Computed values

- 1L-HfSSe/1L-PtTeSe: r2SCAN+rVV10 with HSE06 band edges (remark: this method failed a lab check: barrier for holes) valence band offset of PtTeSe with respect to HfSSe 0.545 eV